- hexagonal BN, at 2 GPa: GFN1-xTB (tight binding) computed electronic band gap 2.87 eV [measured: BN (hexagonal, P63/mmc) at ambient pressure: band gap = 6.4 eV (approximate)]
- BiSb3Se2Te4, sheet: PBE a-axis length 4.255 Å, b-axis length 7.384 Å, nearest-neighbor distance averaged over all atoms 3.003 Å, vertical distance between the top and bottom atoms 7.169 Å
- BaMnS3 (P63/mmc): PBEsol density of states N(E) averaged over approximately EF ± 0.2 eV 0.334 states/eV per atom, DOS spin polarization near EF -0.67 %, maximum spin magnetic moment on a single atom 2.673 μB
- RuPd2NiSi4 (Pm), +1.2% uniaxial strain along [100]: PBEsol a-axis length 5.665 Å, b-axis length 3.100 Å, unit-cell edge length c 6.161 Å, density 7.442 g/cm^3, nearest-neighbor distance averaged over all atoms 2.371 Å, distance from nickel to the closest atom in its first coordination shell 2.322 Å
- α-MoSi2 (I4/mmm), [001] axis strained uniaxially by +1.2%: PET-MAD-S 1.6 (machine-learned potential) energy relative to the unstrained structure 2.705 meV/atom, uniaxial stress (tension positive) 5.305 GPa
- MnRu (Pm-3m): PET-OMat-S (machine-learned potential) atomic volume 13.4 Å³/atom
- NbWS2Se2 (P-6m2): GFN1-xTB (tight binding) (remark: without LO-TO splitting) top zone-centre optical mode 433 1/cm
- Ge2InSbTe5 (R3m): r²SCAN+rVV10 atomic volume 30.0 Å³/atom
- B1 NaCl, [111] axis strained uniaxially by -1.5%: GW (G0W0 from PBE) computed electronic band gap 8.09 eV [measured: unstrained NaCl (rock salt, Fm-3m): band gap = 8.75 eV (mostly low-temperature values)]
- BiTe (R-3m), ε_biax = -0.5% in the (0001) plane: PBE out-of-plane strain ε⊥ for the (0001) orientation 0.816 %
- GaAl2BSb4 (Pmm2): MACE-MPA-0 (machine-learned potential) frequency of the lowest Γ-point optical mode (negative values denote imaginary frequencies) 52.81 1/cm
- Mo2S3Se (P-3m1): LDA computed min. direct gap 1.585 eV
- In2Co9Eu (P4/mbm): PBE+U maximum spin magnetic moment on a single atom 6.710 μB
- TiNF (F-43m): vdW-DF-C09 (remark: doubtful: the cell is unstable against strain in DFT) c11 518.2 GPa, c12 103.5 GPa, c44 -32.77 GPa
- W3TaSi3Ge (Pmm2), ε_biax = -1.6% in the (100) plane: PBEsol atomic volume 14.8 Å³/atom
- Sn3C2Ge (I-4m2): PET-MAD-S 1.6 (machine-learned potential) c44 53.54 GPa
- GeSiO4 (Ima2), at 3 GPa: MACE-MPA-0+D3(BJ) (machine-learned potential) atomic volume 15.9 Å³/atom
- CuPt-ordered GaInSb2 (R3m), ε_biax = +2% in the (0001) plane: PET-OMat-S (machine-learned potential) energy relative to the unstrained structure 6.908 meV/atom, average in-plane stress (σxx + σyy)/2 (tensile > 0) 1.582 GPa
- Sn2SbTaO6 (I4/m): SevenNet-0 (machine-learned potential) atomic volume 14.7 Å³/atom
- periclase (MgO), ε_biax = +1.6% in the (001) plane: PBEsol density 3.509 g/cm^3, nearest-neighbor distance averaged over all atoms 2.085 Å, distance from oxygen to the closest atom in its first coordination shell 2.085 Å, d_max from O to its first coordination shell 2.139 Å, out-of-plane strain ε⊥ for the (001) orientation -0.938 % [measured: unstrained MgO (magnesia, Fm-3m): density = 3.58 g/cm³]
- Ni3Rb2S4 (Fmmm): PBEsol atomic volume 21.6 Å³/atom
- FeTiO3 (R3c), ε_biax = +1.5% in the (0001) plane: PET-OMat-S (machine-learned potential) energy relative to the unstrained structure 4.362 meV/atom, average in-plane stress (σxx + σyy)/2 (tensile > 0) 4.360 GPa
- ZnHgS2 (P3m1), [11-20] axis strained uniaxially by +1.5%: Stillinger-Weber (force field) frequency of the lowest Γ-point optical mode (negative values denote imaginary frequencies) 75.06 1/cm
- WMo2NbS8 (P-6m2): r²SCAN computed electronic band gap 0.00 eV